Simulation summary

compound  case  method  remark  net Bader charge on the adsorbate's original atoms [e]
ClF3 adsorbed on bare Ti(0001)  coverage 0.84 per nm², reacted: split into Cl (on Ti) and 3 × F (on Ti), 3 Cl-F bonds opened  r2SCAN+rVV10  the slab's magnetism is unchecked; the slab's magnetism is probably much exaggerated; some Bader basins are ill defined  -3.16